Simulation summary

* Zn₀.₄₃₇₅Cd₀.₅₆₂₅Se/Cd₀.₆₈₇₅Mg₀.₃₁₂₅S₀.₁₂₅Se₀.₈₇₅ heterojunction (substrate: Zn₀.₅Cd₀.₅Se(001)): HSE06+SOC conduction band lineup (Cd₀.₆₈₇₅Mg₀.₃₁₂₅S₀.₁₂₅Se₀.₈₇₅ measured from Zn₀.₄₃₇₅Cd₀.₅₆₂₅Se) 0.0871 eV, valence band lineup (Zn₀.₄₃₇₅Cd₀.₅₆₂₅Se measured from Cd₀.₆₈₇₅Mg₀.₃₁₂₅S₀.₁₂₅Se₀.₈₇₅) 0.212 eV, computed E_g(Zn₀.₄₃₇₅Cd₀.₅₆₂₅Se) 1.68 eV, computed E_g(Cd₀.₆₈₇₅Mg₀.₃₁₂₅S₀.₁₂₅Se₀.₈₇₅) 1.98 eV
* Zn₀.₂₅Cd₀.₇₅Se/Cd₀.₆₂₅Mg₀.₃₇₅S₀.₆₈₇₅Se₀.₁₂₅Te₀.₁₈₇₅ heterojunction (substrate: InP(001)): HSE06+SOC conduction band lineup (Cd₀.₆₂₅Mg₀.₃₇₅S₀.₆₈₇₅Se₀.₁₂₅Te₀.₁₈₇₅ measured from Zn₀.₂₅Cd₀.₇₅Se) 0.367 eV, valence band lineup (Zn₀.₂₅Cd₀.₇₅Se measured from Cd₀.₆₂₅Mg₀.₃₇₅S₀.₆₈₇₅Se₀.₁₂₅Te₀.₁₈₇₅) 0.0880 eV, computed E_g(Zn₀.₂₅Cd₀.₇₅Se) 1.51 eV, computed E_g(Cd₀.₆₂₅Mg₀.₃₇₅S₀.₆₈₇₅Se₀.₁₂₅Te₀.₁₈₇₅) 1.96 eV
* In₀.₂₅Ga₀.₇₅As/InAs₀.₆₂₅P₀.₃₇₅ heterojunction (substrate: InP(001)): HSE06+SOC conduction band lineup (InAs₀.₆₂₅P₀.₃₇₅ measured from In₀.₂₅Ga₀.₇₅As) -0.0492 eV, valence band lineup (In₀.₂₅Ga₀.₇₅As measured from InAs₀.₆₂₅P₀.₃₇₅) 0.138 eV, computed E_g(In₀.₂₅Ga₀.₇₅As) 0.609 eV, computed E_g(InAs₀.₆₂₅P₀.₃₇₅) 0.697 eV
* SrHfO₃/KNbO₃ heterojunction (substrate: SrHfO₃(001)): a dielectric-dependent hybrid+SOC (remark: this method failed a lab check: barrier for electrons) conduction band lineup (KNbO₃ measured from SrHfO₃) -2.99 eV
* PbZr0.75Sn0.25O3/KTaO3 on LaScO3(001): a dielectric-dependent hybrid+SOC (remark: this method failed a lab check: barrier for electrons) conduction band lineup (KTaO₃ measured from PbZr₀.₇₅Sn₀.₂₅O₃) -0.570 eV
* LaAlO₃/La₀.₅Bi₀.₅AlO₃ heterojunction (substrate: Sr₀.₅Pb₀.₅GeO₃(001)): a dielectric-dependent hybrid+SOC (remark: this method failed a lab check: barrier for electrons) conduction band lineup (La₀.₅Bi₀.₅AlO₃ measured from LaAlO₃) -0.928 eV
* In₀.₄₃₇₅Ga₀.₅₆₂₅As/InP heterojunction (substrate: InP(110)): HSE06+SOC conduction band lineup (InP measured from In₀.₄₃₇₅Ga₀.₅₆₂₅As) 0.324 eV, valence band lineup (In₀.₄₃₇₅Ga₀.₅₆₂₅As measured from InP) 0.459 eV, computed E_g(In₀.₄₃₇₅Ga₀.₅₆₂₅As) 0.601 eV, computed E_g(InP) 1.38 eV
* In₀.₁₂₅Al₀.₁₈₇₅Ga₀.₆₈₇₅Sb/InAs heterojunction (substrate: InAs(110)): HSE06+SOC conduction band lineup (InAs measured from In₀.₁₂₅Al₀.₁₈₇₅Ga₀.₆₈₇₅Sb) -1.07 eV, valence band lineup (In₀.₁₂₅Al₀.₁₈₇₅Ga₀.₆₈₇₅Sb measured from InAs) 0.617 eV, computed E_g(In₀.₁₂₅Al₀.₁₈₇₅Ga₀.₆₈₇₅Sb) 0.749 eV, computed E_g(InAs) 0.300 eV
* InSb/In₀.₄₃₇₅Al₀.₅₆₂₅As₀.₁₂₅Sb₀.₈₇₅ heterojunction (substrate: InAs₀.₁₂₅Sb₀.₈₇₅(001)): HSE06+SOC conduction band lineup (In₀.₄₃₇₅Al₀.₅₆₂₅As₀.₁₂₅Sb₀.₈₇₅ measured from InSb) 0.397 eV, valence band lineup (InSb measured from In₀.₄₃₇₅Al₀.₅₆₂₅As₀.₁₂₅Sb₀.₈₇₅) 0.171 eV, computed E_g(InSb) 0.104 eV, computed E_g(In₀.₄₃₇₅Al₀.₅₆₂₅As₀.₁₂₅Sb₀.₈₇₅) 0.672 eV
* SrZr0.75Sn0.25O3/Ba0.5Ca0.5Zr0.25Hf0.75O3 on SrZr0.75Sn0.25O3(001): a dielectric-dependent hybrid+SOC (remark: this method failed a lab check: barrier for electrons) conduction band lineup (Ba₀.₅Ca₀.₅Zr₀.₂₅Hf₀.₇₅O₃ measured from SrZr₀.₇₅Sn₀.₂₅O₃) -0.304 eV
* GaN/In₀.₃₁₂₅Al₀.₁₈₇₅Ga₀.₅N heterojunction (substrate: In₀.₂₅Ga₀.₇₅N(101̄0)): HSE06+SOC conduction band lineup (In₀.₃₁₂₅Al₀.₁₈₇₅Ga₀.₅N measured from GaN) -0.398 eV, computed E_g(GaN) 2.73 eV, computed E_g(In₀.₃₁₂₅Al₀.₁₈₇₅Ga₀.₅N) 2.35 eV
* Si₀.₄₆₈₇₅Ge₀.₅₃₁₂₅/Si₀.₂₅Ge₀.₇₅ heterojunction (substrate: Si₀.₂₅Ge₀.₇₅(001)): HSE06+SOC conduction band lineup (Si₀.₂₅Ge₀.₇₅ measured from Si₀.₄₆₈₇₅Ge₀.₅₃₁₂₅) 0.228 eV, valence band lineup (Si₀.₄₆₈₇₅Ge₀.₅₃₁₂₅ measured from Si₀.₂₅Ge₀.₇₅) -0.140 eV, computed E_g(Si₀.₄₆₈₇₅Ge₀.₅₃₁₂₅) 0.836 eV, computed E_g(Si₀.₂₅Ge₀.₇₅) 0.925 eV
* GaAs/In₀.₆₂₅Al₀.₁₂₅Ga₀.₂₅As₀.₅P₀.₅ heterojunction (substrate: GaAs(001)): HSE06+SOC conduction band lineup (In₀.₆₂₅Al₀.₁₂₅Ga₀.₂₅As₀.₅P₀.₅ measured from GaAs) -0.0987 eV, valence band lineup (GaAs measured from In₀.₆₂₅Al₀.₁₂₅Ga₀.₂₅As₀.₅P₀.₅) 0.128 eV, computed E_g(GaAs) 1.30 eV, computed E_g(In₀.₆₂₅Al₀.₁₂₅Ga₀.₂₅As₀.₅P₀.₅) 1.33 eV
* GaP/Al₀.₀₆₂₅Ga₀.₉₃₇₅As₀.₂₅P₀.₇₅ heterojunction (substrate: GaP(001)): HSE06+SOC conduction band lineup (Al₀.₀₆₂₅Ga₀.₉₃₇₅As₀.₂₅P₀.₇₅ measured from GaP) -0.0463 eV, valence band lineup (GaP measured from Al₀.₀₆₂₅Ga₀.₉₃₇₅As₀.₂₅P₀.₇₅) -0.179 eV, computed E_g(GaP) 2.22 eV, computed E_g(Al₀.₀₆₂₅Ga₀.₉₃₇₅As₀.₂₅P₀.₇₅) 1.99 eV
* MgS₀.₁₈₇₅Se₀.₈₁₂₅/InAs₀.₆₂₅P₀.₃₇₅ heterojunction (substrate: Zn₀.₁₂₅Mg₀.₈₇₅Se(110)): HSE06+SOC (remark: this method failed a lab check: barrier for electrons) conduction band lineup (InAs₀.₆₂₅P₀.₃₇₅ measured from MgS₀.₁₈₇₅Se₀.₈₁₂₅) -0.971 eV
* GaAs/AlAs₀.₇₅P₀.₂₅ heterojunction (substrate: GaAs(110)): HSE06+SOC conduction band lineup (AlAs₀.₇₅P₀.₂₅ measured from GaAs) 0.00933 eV, valence band lineup (GaAs measured from AlAs₀.₇₅P₀.₂₅) 0.668 eV, computed E_g(GaAs) 1.30 eV, computed E_g(AlAs₀.₇₅P₀.₂₅) 1.98 eV
* PbTiO₃/BaTiO₃ heterojunction (substrate: PbTiO₃(001)): a dielectric-dependent hybrid+SOC (remark: this method failed a lab check: barrier for electrons) conduction band lineup (BaTiO₃ measured from PbTiO₃) -0.110 eV
* CdS0.375Se0.625/CdSe0.6875Te0.3125 on GaSb(001): HSE06+SOC conduction band lineup (CdSe₀.₆₈₇₅Te₀.₃₁₂₅ measured from CdS₀.₃₇₅Se₀.₆₂₅) 0.0881 eV, valence band lineup (CdS₀.₃₇₅Se₀.₆₂₅ measured from CdSe₀.₆₈₇₅Te₀.₃₁₂₅) -0.542 eV, computed E_g(CdS₀.₃₇₅Se₀.₆₂₅) 1.54 eV, computed E_g(CdSe₀.₆₈₇₅Te₀.₃₁₂₅) 1.09 eV
* In₀.₅₆₂₅Al₀.₄₃₇₅P/GaAs heterojunction (substrate: GaAs(110)): HSE06+SOC conduction band lineup (GaAs measured from In₀.₅₆₂₅Al₀.₄₃₇₅P) -0.130 eV, valence band lineup (In₀.₅₆₂₅Al₀.₄₃₇₅P measured from GaAs) -0.669 eV, computed E_g(In₀.₅₆₂₅Al₀.₄₃₇₅P) 2.10 eV, computed E_g(GaAs) 1.30 eV
* GaP/Ge on GaAs0.5P0.5(110): HSE06+SOC (remark: this method failed a lab check: barrier for electrons) conduction band lineup (Ge measured from GaP) -0.412 eV; vs measured: the interface of Ge with GaP: conduction band offset 0.77 eV (GaP's edge is the higher, (110) face, amorphous Ge on GaP(110), photoemission)
* Zn₀.₄₃₇₅Cd₀.₅₆₂₅Se/Cd₀.₃₇₅Mg₀.₆₂₅S₀.₃₁₂₅Se₀.₆₈₇₅ heterojunction (substrate: InP(001)): HSE06+SOC conduction band lineup (Cd₀.₃₇₅Mg₀.₆₂₅S₀.₃₁₂₅Se₀.₆₈₇₅ measured from Zn₀.₄₃₇₅Cd₀.₅₆₂₅Se) 0.478 eV, valence band lineup (Zn₀.₄₃₇₅Cd₀.₅₆₂₅Se measured from Cd₀.₃₇₅Mg₀.₆₂₅S₀.₃₁₂₅Se₀.₆₈₇₅) 0.593 eV, computed E_g(Zn₀.₄₃₇₅Cd₀.₅₆₂₅Se) 1.68 eV, computed E_g(Cd₀.₃₇₅Mg₀.₆₂₅S₀.₃₁₂₅Se₀.₆₈₇₅) 2.75 eV
* In₀.₄₃₇₅Ga₀.₅₆₂₅Sb/In₀.₅Al₀.₅As₀.₄₃₇₅Sb₀.₅₆₂₅ heterojunction (substrate: In₀.₃₇₅Al₀.₆₂₅Sb(001)): HSE06+SOC conduction band lineup (In₀.₅Al₀.₅As₀.₄₃₇₅Sb₀.₅₆₂₅ measured from In₀.₄₃₇₅Ga₀.₅₆₂₅Sb) 0.161 eV, valence band lineup (In₀.₄₃₇₅Ga₀.₅₆₂₅Sb measured from In₀.₅Al₀.₅As₀.₄₃₇₅Sb₀.₅₆₂₅) 0.336 eV, computed E_g(In₀.₄₃₇₅Ga₀.₅₆₂₅Sb) 0.227 eV, computed E_g(In₀.₅Al₀.₅As₀.₄₃₇₅Sb₀.₅₆₂₅) 0.724 eV
* ZnO/Mg₀.₁₂₅Cd₀.₀₆₂₅Zn₀.₈₁₂₅O heterojunction (substrate: ZnO(101̄0)): HSE06+SOC conduction band lineup (Mg₀.₁₂₅Cd₀.₀₆₂₅Zn₀.₈₁₂₅O measured from ZnO) 0.0117 eV, computed E_g(ZnO) 2.47 eV, computed E_g(Mg₀.₁₂₅Cd₀.₀₆₂₅Zn₀.₈₁₂₅O) 2.55 eV
* In₀.₃₇₅Ga₀.₆₂₅As₀.₀₆₂₅Sb₀.₉₃₇₅/InAs₀.₉₃₇₅Sb₀.₀₆₂₅ heterojunction (substrate: InAs₀.₉₃₇₅Sb₀.₀₆₂₅(001)): HSE06+SOC conduction band lineup (InAs₀.₉₃₇₅Sb₀.₀₆₂₅ measured from In₀.₃₇₅Ga₀.₆₂₅As₀.₀₆₂₅Sb₀.₉₃₇₅) -0.704 eV, valence band lineup (In₀.₃₇₅Ga₀.₆₂₅As₀.₀₆₂₅Sb₀.₉₃₇₅ measured from InAs₀.₉₃₇₅Sb₀.₀₆₂₅) 0.625 eV, computed E_g(In₀.₃₇₅Ga₀.₆₂₅As₀.₀₆₂₅Sb₀.₉₃₇₅) 0.286 eV, computed E_g(InAs₀.₉₃₇₅Sb₀.₀₆₂₅) 0.207 eV